DFT results

1. silver palladium fluoride (Ag5PdF8) [No. 82]: r²SCAN silver 4d occupation number per atom 9.8, occupied Ag 4d band centre relative to the VBM -1.66 eV, palladium 4d occupation number per atom 8.4, occupied Pd 4d band centre relative to the VBM -1.52 eV, fluorine 2p occupation number per atom 5.6, occupied F 2p band centre relative to the VBM -4.13 eV